When KAl2H7 in P4/mmm, no. 123 is calculated with DFT-PBEsol, the calculated Eg^dir is 3.44 eV.
We ran G0W0 with the Bethe-Salpeter equation (from r2SCAN) on KH4F5 in P422 (remark: estimated for the indirect exciton, with the direct one at 10.86 eV) and found that its calculated optical band gap (G0W0-BSE) is 10.72 eV.
When AuBr in Cmcm, no. 63 (gap: HSE06, wavelength: 589, thickness: 500) is calculated with r2SCAN+D4, the calculated Kane energy at the minimum direct band gap is 1.06 eV.
When Pb2Bi2S5 in P-3m1, no. 164 is calculated with r2SCAN+rVV10, the net spin moment is 0.0 Bohr magnetons per atom.
We ran r2SCAN+U on TlNiCl3 in P6_3/mmc, no. 194 and found that its cell volume per atom is 24 Å3/atom.
When Li2NiFe3F12 in P2, no. 3 is calculated with r2SCAN+U, the energy by which FM order is favored over the best competing order is -24 meV per magnetic atom.
When CaLaAu2Pb2 in P-4m2 is calculated with DFT (r2SCAN), the energy span of the middle 80% of the occupied gold d-projected density of states is 0.92 eV.
When SrZrN2 in R-3m is calculated with HSEsol, the net spin moment is 0.0 Bohr magnetons per atom.
When Rb2MnCl5 in P4/mmm, no. 123 is calculated with PBE+U, the ε(0) is 8.
We ran DFT (r2SCAN) on Co3O2(BO3) in P2/m, no. 10 and found that its ΔEf is -1.6 eV per atom.
We ran hybrid DFT (HSE06) on Ba3Y2UO9 in P63/mmc and found that its Eg (HSE06) is 3.55 eV.
We ran DFT (r2SCAN) on LiAg3Ti2O6 in C2/m and found that its crystallographic density Dx is 5.94 g/cm³, its energy relative to competing phases is -46 meV atom⁻¹ and its cohesion energy is 5.12 eV per atom.
We ran r2SCAN+rVV10 on ThRuP in P-6m2, no. 187 and found that its crystallographic density Dx is 10.27 g/cm³, its cohesion energy is 6.62 eV per atom and its DOS at the Fermi level is 0.765 per eV per atom.
When PbS2O7 in C2, no. 5 is calculated with r2SCANh, the calculated bandgap energy is 6.2 eV.
When MgCuGe in P4/nmm is calculated with DFT (r2SCAN), the elastic shear modulus is 41 GPa and the E-modulus is 105 GPa.
We ran DFT (r2SCAN) on LuFe3B2 in P6/mmm and found that its maximum local moment m_max is 1.90 μB, its Js is 0.83 T, its Fermi-level spin polarization magnitude is 53 % and its energy by which FM order is favored over the best competing order is 2 meV per magnetic atom.
When TlMoF4 in I4_1md, no. 109 is calculated with r2SCAN+U, the calculated Eg^dir is 3.84 eV.
We ran rev-vdW-DF2 on C4S4Cl2 in P1 and found that its ΔEf is 0.2 eV per atom.
We ran r2SCAN with independent particles and HSE06's gap, at long wavelengths on ZrSnCl6 in P-31c (gap: HSE06, wavelength: 589, thickness: 500) and found that its zero-frequency IPA refractive index n(0) is 1.95 and its IPA birefringence Δn(0) in the static limit is 0.155.
We ran hybrid DFT (HSE06) on Ac2ZnZrO6 in C2/m and found that its calculated bandgap energy is 5.5 eV.
We ran r2SCAN+rVV10 on Ca2Y2Te5 in P-3m1 and found that its ΔEf is -1.8 eV per atom.
We ran r2SCAN+rVV10 on RhPSe in Pca2_1, no. 29 and found that its net spin moment is 0.0 Bohr magnetons per atom.
We ran DFT (r2SCAN) on MnHg2Tl2 in C2/m, no. 12 and found that its ΔEf is 0.1 eV per atom.
We ran PBEsol+DMFT at 600 K with a fixed double counting, paramagnetic on Ta3Fe5B2 in P4/mbm (double counting: fixed, kelvin: 600) and found that its paramagnetic DMFT band gap is 0.0 eV, its m*/m_band (DMFT) is 1.4, its DMFT-calculated electronic heat capacity coefficient per f.u. is 16.9 mJ/(mol K²), its maximum persistent local moment μ_loc (one Cartesian component, paramagnetic DMFT) is 0.2 μB and its largest DMFT instantaneous local moment m_inst along the spin quantisation axis is 1.70 μB.